Computed values

compound, system, functional, remark, equilibrium charge state with EF = E_VBM of Al0.25Ga0.75N [e], stable charge state at the CBM of Al0.25Ga0.75N [e]
Ga dangling bond (backed by three N) with added F near the interface of SiO2 on the polar faces of Al0.25Ga0.75N, depth 0.5 Å in Al0.25Ga0.75N from interface 1 between metal-polar (0001) Al0.25Ga0.75N and SiO2, TASK, one site in one model; shallow levels aren't counted; a lower structure may be missing; the passivant doesn't stay bonded at the defect; the defect moves or rebonds away from this site, 0.00, -1
N dangling bond (backed by two Ga and one Al) near the interface of Si3N4 on the polar faces of Al0.25Ga0.75N, 1.0 Å into the Al0.25Ga0.75N from its (000-1) nitrogen-face interface with Si3N4 (interface 2), r2SCAN meta-GGA, one site in one model; shallow levels aren't counted; the defect moves or rebonds away from this site; a nearby site is lower; a lower state of another sort isn't counted, 0.00, -1
O-vacancy defect near the interface between Al2O3 and Al0.25Ga0.75N(0001), "Al0.25Ga0.75N(000-1)/a-Al2O3, N face, interface 2, 3.2 Å into a-Al2O3, site coordinated by 3 Al", HSE06 hybrid DFT, one site in one model; shallow levels aren't counted; includes a wider rearrangement of the stack; a lower structure may be missing, 2, 0.00